1. (110) sulvanite-type Cu3VSe4 surface, terminated by a half layer of Cu2Se2, with CuVSe2 beneath: DFT (r2SCAN) outward shift δz of outer Se atoms with respect to mid-slab 0.02 Å, outward shift δz of outer Cu atoms with respect to mid-slab -0.33 Å
2. zinc-blende GaAs, As_Ga–S_As center: DFT (r2SCAN) E_bind (As_Ga (q = 0) + S_As (q = +1) → (As_Ga-S_As) (q = +1), positive means attraction) 0.83 eV
3. ordered Sr0.8Ca0.2O (I4/m, no. 87), Cr_Ca defect: r2SCAN with HSE06 band edges (remark: further charges may be stable) (+/0) CTL above the VBM 3.20 eV, donor ionization energy (+/0) 1.69 eV
4. CaP2O6 (Cc, no. 9), S_O defect, lattice site 4a (0.32 0.4 0.37), growth environment most favourable for its incorporation: r2SCAN with HSE06 band edges (remark: further charges may be stable) formation energy at the VBM for charge state +2 -1.66 eV, formation energy at the VBM for charge state +1 -0.39 eV, formation energy at the VBM for charge state 0 1.10 eV
5. (103) Sr2IrO4 surface (I4/mmm, no. 139), terminated by a half layer of O, with Sr beneath: DFT (r2SCAN) surface energy γ 1.4 J/m²
6. (001) CaNiCoF6 surface (P42nm, no. 102), terminated by 2 F, with Ni beneath, from the bulk band edges: hybrid DFT (HSE06) conduction band minimum below the vacuum level 1.9 eV
7. Ca2Ti3O8 (C2/m, no. 12), Nb_Ti defect, 4h site at (0, 0.27, 0.5): hybrid DFT (HSE06) (remark: further charges may be stable) (+/0) CTL above the VBM 3.80 eV, donor ionization energy (+/0) 0.62 eV
8. (010) Ti3SiC surface (Cmcm, no. 63), terminated by 2 Si, with 2 Ti beneath and, on the other side, terminated by 2 Ti, with Ti beneath: DFT (r2SCAN) average surface energy of the two slab faces 2.57 J/m², average isotropic surface stress (positive = tensile) 0.7 N/m
9. Sr3TeS2 (Immm, no. 71), Cl_S defect: r2SCAN+rVV10 with HSE06 band edges donor ionization energy (+/0) 0.04 eV
10. Mg4ZrN4 (P-1), Al on Mg's site, site 2i at 0.26 0.74 0.5: r2SCAN with HSE06 band edges (+/0) CTL above the VBM 2.38 eV, donor ionization energy (+/0) 0.03 eV
11. 15R-SiC (R3m), Si on C's site, site 3a at 0 0 0.05: r2SCAN with HSE06 band edges unpaired-spin count for q = +1 1, unpaired-spin count for q = 0 0.00
12. (001) CrB-type SrSi surface, terminated by a half layer of SrSi, with SrSi beneath: DFT (r2SCAN) surface energy γ 0.7 J/m²